Ca/Hf co-substituted wurtzite GaN with cation-site fractions of 8.33% Ca and 8.33% Hf, (0001) layer, +2% biaxial strain, one quasi-random Ga40Ca4Hf4N48 structure, lowest polarization-inversion path found with no constraint on the path, 48 formula units | r2SCAN+rVV10 | volume per cation at the transition state 24.89 Å^3 | c/a at the transition state 1.560 | calculated band gap (at the transition state) 1.8 eV
Pca2_1 Hf0.5Zr0.5O2:(Al,Ti) with 6.25% Al and 3.12% Ti on the cation sublattice and 1.56% charge-compensating V_O on the O sublattice, cell and ions relaxed to zero stress, single Zr15Hf14Al2TiO63 SQS cell | r2SCAN+rVV10 | average volume per cation 33.14 Å^3 | average polar distortion amplitude per anion, measured from the fluorite positions 0.228 angstrom
rs-GaN with 4.17 cation% Be and 4.17 cation% Si, cell and ions relaxed to zero stress, single Ga44Be2Si2N48 SQS cell | r2SCAN+rVV10 | average volume per cation 18.45 Å^3
ZrO2 + 6.25 at.% La (cation basis), orthorhombic Pbca, antipolar, with 1.56% of O sites empty to balance the dopant charge, lattice-matched to the polar phase's (001) plane under +2% biaxial strain, own minimum-energy orientation, cation disorder from a single Zr30La2O63 SQS | r2SCAN+rVV10 | average volume per cation 34.95 Å^3 | mean biaxial stress (tension positive) 6.2 GPa
polar orthorhombic (Pca21) ZrO2 with Lu on 6.25% of the cation sites and compensating vacancies on 1.56% of the O sites, clamped to the polar phase's (111) plane at +2% biaxial strain, in its own lowest orientation, one quasi-random Zr30Lu2O63 cell | r2SCAN+rVV10 | average volume per cation 34.87 Å^3 | mean biaxial stress (tension positive) 5.9 GPa
Ca-doped polar orthorhombic Hf0.5Zr0.5O2 (Pca2₁) with Ca on 6.25% of cation sites and charge-compensating vacancies on 3.12% of O sites, (111) epitaxial film, biaxial strain of 0%, alloy modelled by one Hf15Zr15Ca2O62 SQS, spatially uniform switching via a tetragonal structure | r2SCAN+rVV10 (remark: the tetragonal structure is distorted) | volume per cation at the transition state 33.70 Å^3 | calculated band gap (at the transition state) 4.2 eV
wurtzite Al0.67Sc0.33N with Ca on 4.17% of the cation sites and Ti on 4.17% of the cation sites, stress-free, one quasi-random Al28Sc16Ti2Ca2N48 cell, lowest unconstrained path found for polarization reversal in 48 formula units | r2SCAN+rVV10 | volume per cation at the transition state 22.46 Å^3 | c/a at the transition state 1.242 | calculated band gap (at the transition state) 1.4 eV
Cd-doped wurtzite ZnO with Cd on 8.33% of cation sites, (0001) layer, +1% biaxial strain, one quasi-random Zn44Cd4O48 structure, lowest polarization-inversion path found with no constraint on the path, 48 formula units | r2SCAN+rVV10 | volume per cation at the transition state 24.51 Å^3 | c/a at the transition state 1.590 | calculated band gap (at the transition state) 1.0 eV
antipolar orthorhombic (Pbca) Hf0.5Zr0.5O2 with Se on 6.25% of the anion sites, stress-free, one quasi-random Hf16Zr16O60Se4 cell | r2SCAN+rVV10 (remark: the antipolar phase is strongly distorted) | average volume per cation 34.88 Å^3
Sr-doped polar orthorhombic HfO2 (Pca2₁) with Sr on 3.12% of cation sites and charge-compensating vacancies on 1.56% of O sites, (001) film, +2% biaxial strain, Hf31SrO63 SQS cell, homogeneous polarization switching with polar and spacer layers interchanged | r2SCAN+rVV10 | volume per cation at the transition state 34.53 Å^3 | calculated band gap (at the transition state) 4.2 eV
polar orthorhombic (Pca21) ZrO2 with Tm on 6.25% of the cation sites and compensating vacancies on 1.56% of the O sites, stress-free, one quasi-random Zr30Tm2O63 cell, uniform polarization reversal through the tetragonal structure | r2SCAN+rVV10 (remark: 4f levels left out) | volume per cation at the transition state 34.17 Å^3 | calculated band gap (at the transition state) 4.1 eV
polar orthorhombic (Pca21) HfO2 with Si on 3.12% of the cation sites and Ti on 3.12% of the cation sites, stress-free, one quasi-random Hf30SiTiO64 cell, uniform polarization reversal with oxygen crossing the cation planes, through Pbcm | r2SCAN+rVV10 | volume per cation at the transition state 32.17 Å^3 | calculated band gap (at the transition state) 3.4 eV
Mg/Zr co-substituted wurtzite GaN with cation-site fractions of 8.33% Mg and 8.33% Zr, (0001) layer, 0% biaxial strain, one quasi-random Ga40Mg4Zr4N48 structure, lowest polarization-inversion path found with no constraint on the path, 48 formula units | r2SCAN+rVV10 | volume per cation at the transition state 23.91 Å^3 | c/a at the transition state 1.635 | calculated band gap (at the transition state) 2.1 eV
polar orthorhombic (Pca21) Hf0.25Zr0.75O2 with Si on 6.25% of the cation sites, stress-free, one quasi-random Zr23Hf7Si2O64 cell, uniform polarization reversal with the polar and spacer layers swapping roles | r2SCAN+rVV10 (remark: a more distorted form of the stress-free polar phase is lower) | volume per cation at the transition state 33.62 Å^3 | calculated band gap (at the transition state) 4.6 eV
wurtzite Al0.67Sc0.33N with Ca on 8.33% of the cation sites and Si on 8.33% of the cation sites, stress-free, one quasi-random Al24Sc16Si4Ca4N48 cell, uniform polarization reversal through the layered hexagonal structure | r2SCAN+rVV10 | volume per cation at the transition state 22.73 Å^3 | c/a at the transition state 1.256 | calculated band gap (at the transition state) 1.8 eV
HfO2 + 6.25 at.% Sc (cation basis), orthorhombic Pbca, antipolar, with 1.56% of O sites empty to balance the dopant charge, lattice-matched to the polar phase's (111) plane under -2% biaxial strain, own minimum-energy orientation, cation disorder from a single Hf30Sc2O63 SQS | r2SCAN+rVV10 | average volume per cation 32.29 Å^3 | mean biaxial stress (tension positive) -7.4 GPa
Tm-doped polar orthorhombic Hf0.5Zr0.5O2 (Pca2₁) with Tm on 6.25% of cation sites and charge-compensating vacancies on 1.56% of O sites, zero stress, single Hf15Zr15Tm2O63 SQS cell, homogeneous polarization switching with polar and spacer layers interchanged | r2SCAN+rVV10 (remark: the band's highest image may be no saddle; 4f levels left out) | volume per cation at the transition state 33.77 Å^3 | calculated band gap (at the transition state) 4.1 eV
Si,Ti-codoped polar orthorhombic ZrO2 (Pca2₁) with 3.12% Si and 3.12% Ti on the cation sites, no applied stress, one quasirandom Zr30SiTiO64 supercell, single-domain homogeneous reversal by way of the T phase (P4_2/nmc) | r2SCAN+rVV10 (remark: the polar phase is strongly distorted) | volume per cation at the transition state 33.91 Å^3 | calculated band gap (at the transition state) 3.6 eV
Zn/Mo co-substituted wurtzite GaN with cation-site fractions of 37.5% Zn and 12.5% Mo, zero stress, single Ga24Zn18Mo6N48 SQS, lowest-energy unconstrained switching path found, 48 f.u. reversed | r2SCAN+rVV10 | volume per cation at the transition state 24.26 Å^3 | c/a at the transition state 1.638
Ca,Nb-codoped polar orthorhombic HfO2 (Pca2₁) with 6.25% Ca and 12.5% Nb on the cation sites, cell and ions relaxed to zero stress, single Hf26Nb4Ca2O64 SQS cell | r2SCAN+rVV10 | average volume per cation 33.22 Å^3 | average polar distortion amplitude per anion, measured from the fluorite positions 0.272 angstrom
polar orthorhombic (Pca21) HfO2 with Y on 6.25% of the cation sites and compensating vacancies on 1.56% of the O sites, clamped to the polar phase's (111) plane at +3% biaxial strain, in its own lowest orientation, one quasi-random Hf30Y2O63 cell | r2SCAN+rVV10 | average volume per cation 34.61 Å^3 | mean biaxial stress (tension positive) 8.4 GPa
Ca-doped polar orthorhombic (Pca2_1) ZrO2 with Ca on 3.12% of cation sites, compensating vacancies on 1.56% and uncompensated vacancies on 3.12% of the O sites, 0 GPa, one Zr31CaO61 quasirandom supercell, spatially uniform +P to −P switching, cross-plane oxygen motion through Pbcm | r2SCAN+rVV10 | volume per cation at the transition state 32.87 Å^3 | calculated band gap (at the transition state) 1.1 eV
rs-GaN with 6.25 cation% Mg and 2.08 cation% Mo, cell and ions relaxed to zero stress, single Ga44Mg3MoN48 SQS cell | r2SCAN+rVV10 | average volume per cation 18.83 Å^3
Cr-doped wurtzite GaN with Cr on 4.17% of cation sites, cell and ions relaxed to zero stress, single Ga46Cr2N48 SQS cell | r2SCAN+rVV10 | average volume per cation 22.66 Å^3 | c/a ratio 1.622 | mean wurtzite u value 0.3777 | total spin moment of the supercell, FM-initialized 6 Bohr magnetons